DFT results

* sinoite (Si₂N₂O), Va_N-C_N complex, +3 charge state, S = 1/2, symmetry close to C1: PBEsol on HSE06 geometries total net spin on carbon atoms 0.73 electrons, total net spin on nitrogen atoms 0.14 electrons, total net spin on oxygen atoms 0.09 electrons, total net spin on silicon atoms 0.05 electrons